At the rVV10 level, a neutral F(i) center in ordered W0.5Mo0.5Se2 (P-6m2) (pure-element reservoirs, 24-atom supercell) shows a formation energy of -0.2 eV.
At the LDA level, ordered Ta2CSe0.5S1.5 (Pm) (remark: doubtful: it includes the strain energy of another functional's geometry) shows a formation energy of -1.0 eV per atom.
According to r²SCAN, a Re(Ge) center in alpha-GeTe (substitution level 1/27) has a net spin moment of the cell of 1 μB and a largest spin moment on one atom of 0.684 μB.
At the optB88-vdW level, Cd substituting for Cu in Y4RuCu2Zn (R-3m) (1 in 8) (remark: doubtful: it includes the strain energy of another functional's geometry) shows a substitution energy of 0.0 eV.
At the PBEsol level, the (001) surface of theta-CuGa2 (P4/mmm) (11.5 Å film) shows a calculated band gap of 0.0 eV.
At the MS1 level, PdLa4PSeS (P2/m) shows a volume of 28 Å³ per atom.
According to HSE06, SnPbSeTe (R-3m) has a calculated widest gap near the Fermi level of 0.446 eV and a calculated gap between filled and empty levels of 0.446 eV.
At the r²SCAN+D3(BJ)-ATM level, Ca2Mg5Y (I4/mmm) shows a volume of 27 Å³ per atom.